First-principles data

| formula | symmetry | method | formation energy [eV atom⁻¹] | observed |
|---|---|---|---|---|
| Tl2Cu2SnS4 | Ibam | PBE | -0.32 | - |
| Mn9Be4Al3 | I4/mmm | r2SCAN | -0.11 | - |
| α-zinc chloride | - | r2SCAN+rVV10 | -1.42 | formation enthalpy = -415.3 kJ/mol (α, 298 K) |
| lithium cobalt iron oxide Li13Co6FeO20 | Cm | r2SCAN+U | -1.69 | - |
| orthorhombic germanium selenide | - | rev-vdW-DF2 | -0.24 | formation enthalpy = -50.3 kJ/mol (298.15 K, fluorine combustion calorimetry) |
| LaPdCd2 intermetallic | Cmcm | PBE | -0.59 | - |
| UTc2Al intermetallic | Fm-3m | PBE | -0.21 | - |
| trivanadium pentoxide | Cc | r2SCAN+U | -2.49 | V3O5 (P2/c): formation enthalpy = -1933 kJ/mol (298 K) |
| Ag3O8P2Sr | C2/m | r2SCAN | -1.85 | - |
| Nb3Mo3Os2 | R32 | r2SCAN | -0.18 | - |
| FeO | C2/m | r2SCAN+U | -1.34 | FeO (wüstite, Fm-3m): formation enthalpy = -1.41 eV/atom (298.15 K, actual composition about Fe0.95O) |
| manganese titanium oxide Mn5Ti7O16 | P-1 | r2SCAN+U | -2.79 | - |
| rock-salt LiBr | Fm-3m | r2SCAN+U | -1.74 | formation enthalpy = -83.9 kcal/mol, or -1.82 eV/atom (NaCl type, 298 K) |
| ZrCoB4 | Cmmm | r2SCAN | -0.64 | - |
| cesium zirconium chloride Cs3Zr2Cl9 | R-3 | r2SCAN+rVV10 | -2.29 | - |
| potassium neptunium oxide K2Np4O13 | I4/mmm | r2SCAN | -2.81 | - |